CuGeSb2Se5 (space group P3m1) | PBE | density of states N(E) averaged over approximately EF ± 0.2 eV 0.448 states/eV per atom
Ta2AuAg (space group Pmmm) | PBEsol | density of states N(E) averaged over approximately EF ± 0.2 eV 0.778 states/eV per atom | Fermi-surface average of vF 4.832 10⁵ m/s